glassy Si83N17 (at.%, mass density 2.321 g cm⁻³)
functional: DFT (r2SCAN)
remark: a learned potential made the glass
low-frequency dielectric constant: 13.4

glassy (SiO2)0.44(B2O3)0.19(ZnO)0.369
functional: DFT (r2SCAN)
remark: a learned potential made the glass
low-frequency dielectric constant: 5.52

glassy (Al2O3)0.538(MgO)0.369(HfO2)0.092
functional: DFT (r2SCAN)
remark: a learned potential made the glass
low-frequency dielectric constant: 9.74

glassy (SiO2)0.671(La2O3)0.092(TiO2)0.173(B2O3)0.064
functional: DFT (r2SCAN)
remark: a learned potential made the glass
low-frequency dielectric constant: 8.22

glassy (HfO2)0.864(Y2O3)0.102(La2O3)0.034
functional: DFT (r2SCAN)
remark: a learned potential made the glass
low-frequency dielectric constant: 20.1

glassy (Ta2O5)0.587(TiO2)0.413
functional: DFT (r2SCAN)
remark: a learned potential made the glass
low-frequency dielectric constant: 21.6